DFT results

ReNbB2 (space group #38) | SOGGA11 | density of states within about 0.2 eV of the Fermi energy: 0.444 states/eV per atom | mean Fermi speed: 5.631 10⁵ m/s
Ag2NiSn (space group #123) | HSE12s | density of states within about 0.2 eV of the Fermi energy: 0.293 states/eV per atom | mean Fermi speed: 10.85 10⁵ m/s
Zr4N (space group #221) | LDA | density of states within about 0.2 eV of the Fermi energy: 0.870 states/eV per atom
Ti4ZnInN2 (space group #187) | rVV10+U | density of states within about 0.2 eV of the Fermi energy: 0.488 states/eV per atom